| crystal | space group | method | VB1–VB2 splitting [eV] |
|---|---|---|---|
| Rb2NaInAs2 | Ibam | r2SCAN+rVV10 | 0.07 |